Simulation summary

When TiNbCo2Cu2 [P-3m1] is calculated with GGA-PBEsol, the density of states within about 0.4 eV of the Fermi energy is 0.978 states/eV per atom.

When ordered Ta0.5Nb0.5Ir3 [P-6m2] (1 + 1 superlattice) is calculated with LAK, the density of states within about 0.4 eV of the Fermi energy is 0.346 states/eV per atom.